Simulation summary

Experiment gives GdPt (phase not stated) a formation enthalpy of -1.133 eV/atom (298 K, high temperature calorimetry). According to r2SCAN meta-GGA, tetragonal GdPt in I4_1/amd, no. 141 has a formation energy of -1.25 eV per atom.
According to r2SCAN meta-GGA, LaNiP in I41md has a density of 6.63 g/cm³, a cohesive energy of 5.26 eV/atom and a states at Fermi level of 0.48 per eV per atom.
According to r2SCAN+rVV10, rhombohedral AgCoS2 in R-3m, no. 166 has a volume of 16.9 Å³ per atom.
At the r2SCAN meta-GGA level, rhombohedral Rh4Al3 in R-3, no. 148 (remark: the magnetic order is undecided) shows a largest atomic moment of 0.32 μB, a magnetisation of 0.05 T, a size of the spin polarisation at Fermi level of 22 % and a lead of parallel spins over the best other order of 2 meV per magnetic atom.
At the r2SCAN meta-GGA level, hexagonal TaV4P5 in P-6m2, no. 187 shows a shear modulus of 124 GPa and a Young's modulus of 304 GPa.
According to DFT (PBEsol), LaRu2P2 in I4/mmm has a volume of 17.1 Å³ per atom.
According to r2SCAN+rVV10, tetragonal Rb4OBr2 in I4/mmm, no. 139 has a bulk modulus of 17 GPa.
At the r2SCAN meta-GGA level, Na3Mg2MnSe6 in C2/m shows a share of Se p in the states at the Fermi level of 96 %.
According to r2SCAN+D4, triclinic Hg3O2I in P-1, no. 2 has a volume of 22.9 Å³ per atom.
At the r2SCAN+rVV10 level, tetragonal AgHg2InSe4 in I-4, no. 82 shows a formation energy of -0.36 eV per atom.
At the rev-vdW-DF2 level, monoclinic MgCl2·2H2O in C2/m, no. 12 shows a magnetic moment of 0.00 μB per atom.
At the r2SCAN meta-GGA level, orthorhombic K2AuAlAs2 in Ibam, no. 72 shows a formation energy of -0.55 eV per atom.
According to r2SCAN meta-GGA, cubic HfRu3B in Pm-3m, no. 221 has a magnetic moment of 0.00 μB per atom.
According to r2SCAN meta-GGA, rhombohedral Sr4Co2Fe2O11 in R-3m, no. 166 has a largest atomic moment of 3.62 μB, a magnetisation of 0.00 T and a lead of parallel spins over the best other order of -308 meV per magnetic atom.
According to r2SCAN meta-GGA, Ta6Nb4Os2Au3 in Cmmm has a volume of 17.3 Å³ per atom.
At the a study of an altermagnet's splitting in HSE06 (with r2SCAN+U's k-mesh correction) level, orthorhombic RbNiO2 in Pna2_1, no. 33 shows a mean altermagnetic splitting in HSE06 of 0.015 eV.